First-principles data

Pu-Al compound Pu3Al (space group Pm-3m)
functional: r2SCAN
magnetic moment per atom: 4.4 Bohr magnetons per atom

GeAsTe3 (space group P21/m)
functional: r²SCAN+rVV10
elastic constant C46: 3.2 GPa

Cs2VBr4Cl2 (space group Fmmm)
functional: r²SCAN+U+rVV10 shifted to the HSE06 gap
n(0): 2.02
electronic contribution to the dielectric constant: 4.09
refractive index at 589 nm: 2.59
Δn(λ → ∞): 0.083
birefringence at 589 nm: 0.453
energy at which direct absorption first reaches 1 per micrometre: 2.05 eV

Ti-Nb-Ga compound TiNbGa (space group P6_3/mmc)
functional: r2SCAN
elastic constant C11: 280 GPa
elastic constant C12: 109 GPa
elastic constant C13: 72.0 GPa
elastic constant C33: 320 GPa
elastic constant C44: 74.4 GPa